O vacancy near the interface of SiO2-on-Si(001) (structure model 3), 0.9 Å into the Si from interface 1, total charge 0, reaction: among the atoms of Si-Si + NH3, a step that breaks N-H and forms Si-H | RPBE (remark: one path at one site in one model; not checked against measurements) | E_IS − E(site⁰) − E(NH3, gas): 0.45 eV | energy of the reaction-path end point relative to the neutral site and NH3 at infinite separation: 0.39 eV